Calculated properties

* low-density a-InGaZnO$_4$ model with ρ = 5.24 g·cm⁻³, O atom (bonded to 2 In, 1 Ga and 1 Zn; 2.61 Å from the defect) at an O vacancy holding one H (charge -1; as H on metal; the missing O was bonded to 2 In and 2 Zn; nearest metals In at 1.7 Å, Zn at 1.8 Å, In at 2.1 Å, Zn at 2.3 Å and Ga at 3.4 Å): r2SCAN (remark: such values missed their lab check; a learned potential made the glass; it may ionize in a larger cell; metals trap two of the electrons, and in HSE06 such forms are almost never as stable as charge +1) ¹⁷O quadrupolar coupling constant C_Q -3.17 MHz, electric-field-gradient (EFG) asymmetry η 0.41